Computed values

| compound | symmetry | system | method | strain energy per atom [meV/atom] | axial stress under uniaxial loading (tensile positive) [GPa] |
|---|---|---|---|---|---|
| ordered W0.5Mo0.5 | Pmm2 | -1.2% [010] uniaxial strain | EAM (force field) | 2.553 | -4.285 |
| Al2Ga3ScN6 | Cm | -0.75% [100] uniaxial strain | DFT-PBE | 0.495 | -1.683 |